DD-RSH-CAM run on lithium copper tantalum selenide (LiCu2TaSe4) [P-42m] finished: calculated E_gap = 3.00 eV
WC run on vanadium nitride (V4N) [Pm-3m] finished: calculated E_gap = 0.00 eV
DFT-HSE06 run on Ba2Sr7 intermetallic, (10-11) slab, ~10 Å thick ({811} of the parent cubic lattice), outermost Sr replaced by Ca finished: calculated E_gap = 0.00 eV
HSE12 run on Cs2Sr4BiSbO10 [C2/m] finished: calculated E_gap = 3.45 eV
GAM run on AuCu3In intermetallic [Imma], (001)-oriented surface, d_slab = 12.7 Å finished: calculated E_gap = 0.00 eV
DFT-HSE06 run on Na6OTe2 [P-3m1] finished: calculated E_gap = 2.23 eV
HSE06+D3 run on Al5InGa2Te4Se4 [Pm] finished: calculated E_gap = 1.48 eV
DFT-HSE06 run on titanium platinum selenide (Ti2PtSe6) [P-31m] finished: calculated E_gap = 0.66 eV
DFT-HSE06 run on strontium gold nitride (Sr2AuN) [R3m], (11-20)-oriented surface, d_slab = 3.8 Å finished: calculated E_gap = 1.50 eV
DFT-HSE06 run on TiTaNbIr intermetallic [F-43m], (110)-oriented surface, d_slab = 8.9 Å finished: calculated E_gap = 0.00 eV
r²SCAN+SOC run on Ca2Pd [P-62m] finished: calculated E_gap = 0.00 eV
DFT-PBEsol run on calcium zinc germanide (Ca2Zn3Ge) [Pmc21], (010)-oriented surface, d_slab = 7.7 Å finished: calculated E_gap = 0.00 eV